Computed values

| compound | space group | system | lab value | theory | remark | result |
|---|---|---|---|---|---|---|
| NbPt$_2$ | Immm | - | - | rMS-RPBEl | - | density of states within about 0.2 eV of the Fermi level 0.510 states/eV per atom; mean Fermi velocity 6.412 10⁵ m/s |
| MAX-phase V$_2$CGe | - | [1$\bar{1}$00]–[11$\bar{2}$0] shear strain: +1.12% | - | HSE06 | - | density of states within about 0.2 eV of the Fermi level 0.411 states/eV per atom |
| CoB | P63/mmc | on the lattice of IrB | - | r2SCAN+rVV10 | - | density of states within about 0.2 eV of the Fermi level 0.305 states/eV per atom; mean Fermi velocity 3.388 10⁵ m/s; largest spin moment on one atom 0.000 μB |
| PtRhB2 | I-4m2 | at 4.5 GPa | - | OFR2 | - | density of states within about 0.2 eV of the Fermi level 0.474 states/eV per atom; mean Fermi velocity 4.799 10⁵ m/s |
| AlBAsSb | Pmm2 | ε_[001] = +3%, uniaxial | - | LDA | - | density of states within about 0.2 eV of the Fermi level 0.072 states/eV per atom |
| ε-Ag$_3$Sn | - | ε_[010] = -1.5%, uniaxial | - | r2SCAN | doubtful | density of states within about 0.2 eV of the Fermi level 0.254 states/eV per atom |
| Zr2Ta2Rh | I4/mmm | - | - | r2SCAN | - | density of states within about 0.2 eV of the Fermi level 0.952 states/eV per atom; Drude plasma energy (mean over directions) 4.528 eV; Drude plasma energy (in the basal plane) 5.143 eV; Drude plasma energy (along c) 2.934 eV; resistivity times mean free path, ρλ (mean over directions) 10.02 10⁻¹⁶ Ω m²; resistivity times mean free path, ρλ (in the basal plane) 7.995 10⁻¹⁶ Ω m² |
| L12 MnNi$_3$ | - | - | ordered moment = 3.2 μB (for Mn, ordered alloy) | PBEsol | - | density of states within about 0.2 eV of the Fermi level 1.125 states/eV per atom; mean Fermi velocity 2.224 10⁵ m/s; spin polarisation near the Fermi level 13.79 %; largest spin moment on one atom 3.049 μB |